## niobium silver carbide (Nb₂AgC) [R-3m]
LDA results
formation energy from the elements: -0.30 eV atom⁻¹

## lanthanum cobalt nickel boride (LaCoNiB₂) [I-4m2]
r²SCAN results
formation energy from the elements: -0.44 eV atom⁻¹

## KYSTe [R3m]
PET-MAD-S 1.6 (machine-learned potential) results
formation energy from the elements: -1.94 eV atom⁻¹

## cesium barium fluoride (CsBa₂F₅) [I4/mmm]
r²SCAN results
formation energy from the elements: -3.70 eV atom⁻¹

## RbK3Ag4Se4 [I4mm]
PET-MAD-S 1.6 (machine-learned potential) results
formation energy from the elements: -0.81 eV atom⁻¹

## scandium palladium silicide (ScPdSi) [P6₃/mmc]
r²SCAN results
formation energy from the elements: -0.94 eV atom⁻¹

## sodium manganese selenide (NaMnSe₂) [I-4m2]
PBEsol results
formation energy from the elements: -0.53 eV atom⁻¹

## potassium lithium arsenide (KLi₂As) [R-3m]
RPA@r2SCAN results
remark: doubtful: it includes the strain energy of another functional's geometry
formation energy from the elements: -0.71 eV atom⁻¹

## intermetallic Zr₂VW [R-3m]
r²SCAN results
formation energy from the elements: 0.11 eV atom⁻¹

## CuInSn2O6 [R3]
vdW-DF-cx results
remark: doubtful: it includes the strain energy of another functional's geometry
formation energy from the elements: -1.45 eV atom⁻¹

## CsTlCu₂Br₂Cl₂ [C2]
PET-OMAD-S (machine-learned potential) results
formation energy from the elements: -0.89 eV atom⁻¹

## intermetallic MgCuIn [F-43m]
MS2 results
formation energy from the elements: -0.07 eV atom⁻¹

## magnesium calcium nickel phosphide (MgCaNi₂P₂) [P-3m1]
optB88-vdW results
remark: doubtful: it includes the strain energy of another functional's geometry
formation energy from the elements: -0.79 eV atom⁻¹

## intermetallic CdY₂Ag [P4/mmm]
RPA@r2SCAN results
formation energy from the elements: -0.35 eV atom⁻¹

## intermetallic Hf₄Nb₄InSn [Cmmm]
PBEsol results
formation energy from the elements: -0.17 eV atom⁻¹

## intermetallic ScTi₅ [P-62m]
LAK results
formation energy from the elements: 0.03 eV atom⁻¹